First-principles data

Formula  Space group  System  Method  Mean C–C distance (3 C neighbours) at the defect C atom with the shorter distance to its nearest C [Å]  C–C distance, 4th shortest at the defect [Å]  Total magnetic moment (spin contribution) [μB]
4H-SiC  P63mc  C on Si's site next to C on Si's site, 4H polytype, charge +1, C1 symmetry  DFT (r2SCAN)  1.534  1.569  1